Simulation summary

rock-salt CoO (Fm-3m), -1.6% biaxial strain in the (110) plane by HSE06 (remark: not the ground state) => net moment 1.50 μB/atom
NbTi₂Te₄ (C2/m, #12), +1.5% biaxial strain parallel to (001) by r²SCAN => net moment 0.36 μB/atom
Ni₂CoGe (P4/mmm, #123) by r²SCAN => net moment 0.31 μB/atom
BaCdMnZn2As2O2 (I4mm) by r²SCAN => net moment 0.52 μB/atom
ReTe₂Cl₁₂ (P1̄, #2), uniaxial [001] strain of -2.4% by r²SCAN+rVV10 => net moment 0.20 μB/atom
Zn₂CoMn (I4/mmm, #139), external pressure of 3 GPa by OFR2 => net moment 1.18 μB/atom
Mn₂B₂Ge (Cmmm, #65) by r²SCAN => net moment 0.78 μB/atom
Fe6Co2MnNi (P4mm) by rVV10 => net moment 1.95 μB/atom
Mn₄HfSc₅ (P4/mmm, #123) by PBEsol => net moment 0.78 μB/atom
V₃BaO₈ (C2/m, #12) by LDA => net moment 0.08 μB/atom
MnZnO₂F₂ (Cmmm, #65) by LDA => net moment 0.50 μB/atom
ReNb₂S₄Se₂ (P3m1, #156) by optB88-vdW (remark: doubtful) => net moment 0.02 μB/atom
Co₆MnTi (P4/mmm, #123) by PBEsol => net moment 0.01 μB/atom
MnSrSb₂ (P4/nmm, #129), (001) plane strained biaxially by +1.5%, remaining dimensions unchanged by HSE06 => net moment 0.00 μB/atom
Ni₁₂V₂Si₇ (P3̄, #147) by r²SCAN => net moment 0.27 μB/atom
CrAsSe₄ (C2/m, #12), 120-degree spiral spin configuration by rev-vdW-DF2 => net moment 0.00 μB/atom